Crystal & Symmetry & System & Functional & Remark & Result \\
\hline
HfO2 & Pca21 & La on Hf's site next to Sc on Hf's site & PBE0 & the host may rearrange around La_Hf–Sc_Hf(+2); the host may rearrange around La_Hf(+1); the host may rearrange around Sc_Hf(+1) & binding energy (positive if they attract) (La_Hf(+1) + Sc_Hf(+1) → La_Hf–Sc_Hf(+2)) 0.91 eV \\
baddeleyite (zirconium(IV) oxide) & - & Ti-Sr pair (Ti$_{Zr}$–Sr$_{Zr}$) & r²SCAN & the host may rearrange around Sr_Zr–Ti_Zr(0); the host may rearrange around Sr_Zr(0) & binding energy (positive if they attract) (Sr_Zr(0) + Ti_Zr(0) → Sr_Zr–Ti_Zr(0)) 0.74 eV \\
hafnium zirconate & Pc & vacancy-Si pair (V$_{Zr}$–Si$_{Hf}$), long-range-ordered alloy & r²SCAN & the host may rearrange around Si_Hf–v_Zr(-1); Si_Hf–v_Zr can rearrange into a lower defect; the host may rearrange around v_Zr(-1); v_Zr can rearrange into a lower defect & binding energy (positive if they attract) (Si_Hf(0) + v_Zr(-1) → Si_Hf–v_Zr(-1)) 0.96 eV \\
β-gallium sesquioxide & - & vacancy-N pair (V$_{Ga}$–N$_{O}$) & HSE & N_O–v_Ga(-4) may not be converged; N_O–v_Ga can rearrange into a lower defect; v_Ga can rearrange into a lower defect & binding energy (positive if they attract) (N_O(-1) + v_Ga(-3) → N_O–v_Ga(-4)) -1.23 eV \\
zinc-blende GaAs & F-43m & Zn on Ga's site next to a vacancy of Ga & HSE & Zn_Ga–v_Ga(0) can rearrange into a lower defect; the host may rearrange around Zn_Ga–v_Ga(0); Zn_Ga–v_Ga can rearrange into a lower defect; v_Ga can rearrange into a lower defect & binding energy (positive if they attract) (Fermi level at the valence band's top) 0.43 eV; binding energy (positive if they attract) (between neutral defects) 0.43 eV \\
zincblende indium monophosphide & - & N-N pair (N$_{P}$–N$_{P}$) & HSE & - & binding energy (positive if they attract) (N_P(0) + N_P(0) → N_P–N_P(0)) -0.12 eV \\
tetragonal germanium(IV) oxide & - & N-F pair (N$_{O}$–F$_{O}$) & HSE & - & binding energy (positive if they attract) (Fermi level at mid-gap) 0.36 eV; binding energy (positive if they attract) (Fermi level at the conduction band's bottom) 0.72 eV; binding energy (positive if they attract) (between neutral defects) 2.23 eV \\
anatase titanium(IV) oxide & I4$_{1}$/amd & Y-N pair (Y$_{Ti}$–N$_{O}$) & HSE & N_O–Y_Ti(+6) may not be converged; the host may rearrange around N_O–Y_Ti(+6); the host may rearrange around N_O(+7); N_O(+7) may not be converged & binding energy (positive if they attract) (N_O(+7) + Y_Ti(-1) → N_O–Y_Ti(+6)) -0.09 eV \\
beta-trisilicon tetranitride & - & P-O pair (P$_{Si}$–O$_{N}$) & HSE & - & binding energy (positive if they attract) (Fermi level at the valence band's top) -1.29 eV; binding energy (positive if they attract) (Fermi level at mid-gap) 0.88 eV \\
zincblende zinc monoselenide & F-43m & vacancy-N pair (V$_{Zn}$–N$_{Se}$) & HSE & the host may rearrange around N_Se–v_Zn(0); N_Se–v_Zn can rearrange into a lower defect & binding energy (positive if they attract) (between neutral defects) 0.82 eV \\
wurtzite AlN & P63mc & Ge on Al's site next to interstitial H & HSE & - & binding energy (positive if they attract) (Fermi level at the valence band's top) -0.51 eV; binding energy (positive if they attract) (Fermi level at mid-gap) -0.30 eV; binding energy (positive if they attract) (Fermi level at the conduction band's bottom) -0.11 eV; binding energy (positive if they attract) (between neutral defects) 3.41 eV \\
bixbyite diindium trioxide & Ia-3 & N-Ge pair (N$_{O}$–Ge$_{In}$) & r²SCAN & the host may rearrange around Ge_In–N_O(+5); Ge_In–N_O(+5) may not be converged & binding energy (positive if they attract) (Ge_In(+1) + N_O(+4) → Ge_In–N_O(+5)) -1.05 eV \\
α-aluminum(III) oxide & - & Zn-Ca pair (Zn$_{Al}$–Ca$_{Al}$) & PBE0 & the host may rearrange around Ca_Al–Zn_Al(+2) & binding energy (positive if they attract) (Ca_Al(+1) + Zn_Al(+1) → Ca_Al–Zn_Al(+2)) 0.77 eV \\
diamond cubic elemental silicon & - & O-In pair (O$_{i}$–In$_{Si}$) & r²SCAN & - & binding energy (positive if they attract) (In_Si(-1) + O_i(0) → In_Si–O_i(-1)) -0.18 eV \\
zincblende SiGe & - & vacancy-P pair (V$_{Ge}$–P$_{Si}$), long-range-ordered alloy & HSE & P_Si–v_Ge(-2) can rearrange into a lower defect; P_Si(+1) can rearrange into a lower defect; v_Ge(-3) can rearrange into a lower defect & binding energy (positive if they attract) (Fermi level at the conduction band's bottom) 1.59 eV \\
3C-gallium monophosphide & - & Te-Te pair (Te$_{P}$–Te$_{P}$) & HSE & the host may rearrange around Te_P–Te_P(0) & binding energy (positive if they attract) (Te_P(+1) + Te_P(+1) + 2 e⁻ → Te_P–Te_P(0)) 0.26 eV \\
alpha-quartz SiO2 & P3221 & As on Si's site next to C on O's site & r²SCAN & As_Si–C_O can rearrange into a lower defect; the host may rearrange around As_Si–C_O(+2) & binding energy (positive if they attract) (As_Si(+1) + C_O(+1) → As_Si–C_O(+2)) 1.39 eV \\
InGaZnO4 & P2/m & W on In's site next to interstitial F, an ordered alloy & HSE & F_i can rearrange into a lower defect & binding energy (positive if they attract) (Fermi level at the conduction band's bottom) 0.80 eV; binding energy (positive if they attract) (between neutral defects) 2.88 eV \\
cubic yttrium sesquioxide & Ia-3 & vacancy-F pair (V$_{Y}$–F$_{O}$) & HSE & the host may rearrange around F_O–v_Y(+2); the host may rearrange around v_Y(+2); a lower state of v_Y(+2) may be missing & binding energy (positive if they attract) (Fermi level at the host's own trapped hole's level) 0.15 eV \\
rhombohedral LaAlO3 & R-3c & Mg on Al's site next to a vacancy of Al & r²SCAN & the host may rearrange around v_Al(-1) & binding energy (positive if they attract) (Mg_Al(-1) + v_Al(-1) → Mg_Al–v_Al(-2)) 0.23 eV \\
wurtzite gallium mononitride & P6$_{3}$mc & Zn-Cd pair (Zn$_{Ga}$–Cd$_{Ga}$) & HSE & - & binding energy (positive if they attract) (Cd_Ga(0) + Zn_Ga(0) → Cd_Ga–Zn_Ga(0)) 0.30 eV; binding energy (positive if they attract) (Cd_Ga(0) + Zn_Ga(-1) → Cd_Ga–Zn_Ga(-1)) 0.27 eV; binding energy (positive if they attract) (Cd_Ga(-1) + Zn_Ga(-1) → Cd_Ga–Zn_Ga(-2)) -0.50 eV \\
zincblende zinc monosulfide & F-43m & H-Cl pair (H$_{i}$–Cl$_{S}$) & HSE & Cl_S–H_i(+2) is lower with its parts further apart & binding energy (positive if they attract) (Cl_S(+1) + H_i(+1) → Cl_S–H_i(+2)) -0.45 eV \\
rutile SnO2 & P42/mnm & F on O's site next to F on O's site & r²SCAN & - & binding energy (positive if they attract) (F_O(+1) + F_O(+1) → F_O–F_O(+2)) -0.24 eV \\
4H-carborundum & - & Ge-Be pair (Ge$_{Si}$–Be$_{Si}$) & r²SCAN & - & binding energy (positive if they attract) (Be_Si(0) + Ge_Si(0) → Be_Si–Ge_Si(0)) 0.02 eV; binding energy (positive if they attract) (Be_Si(-1) + Ge_Si(0) → Be_Si–Ge_Si(-1)) 0.00 eV; binding energy (positive if they attract) (Be_Si(-2) + Ge_Si(0) → Be_Si–Ge_Si(-2)) -0.02 eV \\